CsNO₃ (#59), (100) plane strained biaxially by -1% | SOGGA (remark: without LO-TO splitting) | highest zone-center phonon 1425 cm-1
CaPd₂P₄ (calcium palladium phosphide) (#139) | PET-OMat-S (machine-learned potential) (remark: without LO-TO splitting) | highest zone-center phonon 490 cm-1
TiZn2Al (P4/mmm) | r2SCAN (remark: without LO-TO splitting) | highest zone-center phonon 353 cm-1
Pb2Fe2OS2F2 (I4/mmm), on the lattice of Ba2Fe2OS2F2 | PBEsol (remark: without LO-TO splitting) | highest zone-center phonon 448 cm-1
Mg₂KGaS₄ (magnesium potassium gallium sulfide) (#121), keeping the Mg₂AgGaS₄ lattice | PBEsol (remark: without LO-TO splitting) | highest zone-center phonon 410 cm-1
Al₄CN₂O (#121), P = 12 GPa | r2SCAN (remark: without LO-TO splitting) | highest zone-center phonon 896 cm-1
KGaH₄ (potassium gallium hydride) (#216) | GAM (remark: without LO-TO splitting) | highest zone-center phonon 1766 cm-1
Al₃Ga₂Sb₂As₃ (#8), (001) plane strained biaxially by -0.5% | HSE06 (remark: without LO-TO splitting) | highest zone-center phonon 361 cm-1
kesterite-type Cu₂ZnGeTe₄, (001)-plane biaxial strain: -1.5%, cell clamped out of plane | r2SCAN (remark: without LO-TO splitting) | highest zone-center phonon 223 cm-1
KNa₂P (potassium sodium phosphide) (#160) | PET-MAD-S 1.6 (machine-learned potential) (remark: without LO-TO splitting) | highest zone-center phonon 241 cm-1
BeAu2SiTe4 (I-4) | PET-OMat-S (machine-learned potential) (remark: without LO-TO splitting) | highest zone-center phonon 417 cm-1
Ba-Ga compound Ba₂Ga (#140) | PET-MAD-S 1.6 (machine-learned potential) (remark: without LO-TO splitting) | highest zone-center phonon 102 cm-1
Mn-Fe compound MnFe₂ (#63), (100) plane strained biaxially by -1.2% | MEAM (force field) (remark: without LO-TO splitting) | highest zone-center phonon 260 cm-1
In₂Ga₂As₃Sb (#156) | SG4 (remark: without LO-TO splitting) | highest zone-center phonon 246 cm-1
ordered Y₂S₂.₅Te₀.₅ (#12) | PBEsol (remark: without LO-TO splitting) | highest zone-center phonon 318 cm-1
HfZrS₂Te₂ (#8), (100)-plane biaxial strain: +2%, cell clamped out of plane | r²SCAN+D3(BJ) (remark: without LO-TO splitting) | highest zone-center phonon 298 cm-1